First-principles data

Within ωB97M-V/C-PCM//B3LYP-D4, Si–N bond cleavage in Si(NH$_{2}$)$_{3}$-NHSi(CH$_{3}$)$_{3}$ (a cluster model of SiCN) by HF together with H$_{3}$O⁺ in aqueous solution (3 extra explicit H2O, [preassociated etchant] = 1 M, associative mechanism) (remark: this method missed its lab check) is found to have a Gibbs energy of the product complex relative to the separated reactants (25 °C) of -201.7 kJ/mol.
the gas-phase dissociation Mo(C4H6)⁺ → Mo⁺ + 1,3-C4H6 (ligand: butadiene) was studied in ωB97M-V//ωB97X-D3(BJ) (remark: not checked against measurements), where its dissociation energy at 0 K equals 2.38 eV.